Calculations on the band of the O-H stretch of OH bonded to Si (one mode per cell) at the reacting site after the step O-H* + SiH3(NiPr2) → O-SiH3* + HNiPr2 on amorphous SiO2 slab bearing 4.1 OH per square nanometer of surface (cell area 1.5 nm²) with rev-vdW-DF2 (remark: one small patch, and a learned potential made the glass; the product may have lower forms) yield a d_avg of the bonds involved in the stretching mode of 0.976 Å.
Calculations on the band of the antisymmetric B-H stretch of BH2 bonded to Ge and Si (one mode per cell) at the reacting site after the step BH3(g) → BH2* + H* (at the two atoms of one dimer (bare Si and bare Ge)) on H/Si(001)-(2×1) (fully covered apart from the reacting sites) (cell area 2.4 nm²) with r²SCAN+rVV10 (remark: the product may have lower forms) yield a d_avg of the bonds involved in the stretching mode of 1.204 Å and a Cartesian force constant of the bonded pair projected onto the bond axis of 20.3 eV/Å².